Calculated properties

[r2SCAN] NbCuP₂ (space group Pnma): Nb 4d PDOS per atom integrated over occupied states = 4.4, E_F-referenced center of mass of the occupied Nb 4d partial DOS = -3.51 eV, Cu 3d PDOS per atom integrated over occupied states = 9.6, E_F-referenced center of mass of the occupied Cu 3d partial DOS = -3.94 eV, P 3p PDOS per atom integrated over occupied states = 3.6, E_F-referenced center of mass of the occupied P 3p partial DOS = -4.31 eV